Calculated properties

La2GaSn (space group #11) | r2SCAN meta-GGA | Vzz at the Ga nucleus -5.91 ×10²¹ V/m² | Ga-site field-gradient asymmetry parameter 0.63 | magnitude of CQ(Ga) 24.4 MHz | highest-frequency Ga NQR line 13.0 MHz | Vzz at the Sn nucleus -9.97 ×10²¹ V/m² | Sn-site field-gradient asymmetry parameter 0.89
Ba8IrPt2In (space group #10) | r2SCAN meta-GGA | unscreened plasma frequency 1.60 eV | root-mean-square Fermi velocity 2.79 ×10⁵ m/s | product of electrical resistivity ρ and carrier mean free path λ 55.8 ×10⁻¹⁶ Ω m² | lowest Drude plasma frequency 1.37 eV | maximum plasma frequency 1.82 eV | ρλ product along the best axis 42.5 ×10⁻¹⁶ Ω m²
YAgIn2 (space group #123) | r2SCAN meta-GGA | magnitude of CQ(In) 229 MHz | highest-frequency In NQR line 38.2 MHz
TiMoBi (space group #63) | r²SCAN+rVV10 | average Bader volume of Ti 11.3 Å3 | average Bader volume of Mo 19.2 Å3 | average Bader volume of Bi 32.9 Å3